| formula | case | functional | remark | result |
|---|---|---|---|---|
| interstitial hydrogen near the interfaces of SiO2 with the two polar faces of Al0.25Ga0.75N | 3.4 Å into the Al0.25Ga0.75N from interface 1, the metal face, (0001), of Al0.25Ga0.75N against SiO2, bonded to 1 N at charge +1, bonded to 2 Al + 1 Ga at charge -1 | HSE06 | one site in one model; a metastable level; the H stays a proton, with its electrons on the stack's own atoms; its depth differs with its charge; this method missed its lab check; includes rebonding | vertical CTL from q = -1 to q = 0 with respect to the Al0.25Ga0.75N VBM 0.78 eV; E_rel (q: -1 → 0, after the vertical transition) 1.31 eV; total mass-weighted displacement, 0/-1 9.3 amu^½ Å |
| V_Al near the Si3N4/Al0.25Ga0.75N interface on the polar faces of Al0.25Ga0.75N | 3.2 Å into the Al0.25Ga0.75N from interface 1, the metal face, (0001), of Al0.25Ga0.75N against Si3N4, at a site bonded to 4 N | HSE06 | one site in one model; the defect moves or rebonds away from this site; this method missed its lab check | vertical CTL from q = -1 to q = -2 with respect to the Al0.25Ga0.75N VBM 2.50 eV; E_rel (q: -1 → -2, after the vertical transition) 0.67 eV; total mass-weighted displacement, -1/-2 3.3 amu^½ Å |